With r2SCAN, we obtain for Ba6Ti5OS15 (space group C2221) a calculated electronic band gap of 0.92 eV.
Calculations on orthorhombic Cs₃Zn(NO₃)I₄ (space group No. 62) with r²SCAN+rVV10 yield an energy above the hull (EAH) of 37 meV atom⁻¹, a cohesion energy of 3.21 eV atom⁻¹, a mass density of 4.26 g/cm3 and an E_form (SOC) of -1.266 eV atom⁻¹.
With r²SCAN+U, we obtain for SrTb2Fe2O7 (space group P42/mnm) an electron effective mass in the ab plane of 13 m_e and a me* along c of 19 m_e.
Calculations on orthorhombic Sr₂CaPt₂ (space group No. 71) with r2SCAN yield a spectral reflectance R(λ) at 450 nm of 36 %, a spectral reflectance R(λ) at 550 nm of 41 %, a spectral reflectance R(λ) at 633 nm of 49 % and a spectral reflectance R(λ) at 650 nm of 49 %.